DFT results

optB88-vdW//r²SCAN+rVV10 run on bare W(110), reaction Mo(C6H6)2 → Mo(C6H6)* + C6H6* at a full inhibitor layer of butanethiol (bound by BuSH → C4H9* + S* + ½ H2; 2.7 per nm²), 1.48 nm² cell (remark: not checked against measurements; from a constrained structure, not a true saddle; the inhibitors move aside, over an unknown barrier) finished: activation barrier (from the adsorbed state) = 2.13 eV
rev-vdW-DF2 run on CHNC(CH3)NC/Ru(10-15) adsorption system finished: shortest bond from adsorbate C to surface Ru = 1.97 Å, shortest bond from adsorbate N to surface Ru = 2.07 Å, longest C-N bond length within the adsorbate = 1.41 Å, C-C bond length within the adsorbate = 1.49 Å
a mean-field microkinetic model on optB88-vdW//rev-vdW-DF2 (worse than guessing on published processes) run on thermal ALD of Ir on Ir(111) from IrH(PF3)4, then O3, then H2, doses: 10 Pa for 2 s then 100 Pa for 10 s then 100 Pa for 10 s, with 5 s purges (remark: this model missed its lab check; saturation is unsure, as dense layers rebuild the surface; etching; that may be false, as this functional puts deposition too far uphill; the outcome rests on a by-product's vapour pressure, which is very unsure; etching may be this functional's error) finished: net Ir growth per cycle (400 °C) = -2.0 atoms/nm²
r²SCAN+rVV10 run on hydrogen-terminated 4H-SiC (0001) with bilayer-height steps, reaction H* → H(g) (desorption of a radical) at a surface C atom at a step's edge, 2.62 nm² slab cell finished: length of the C-H bond before it breaks = 1.10 Å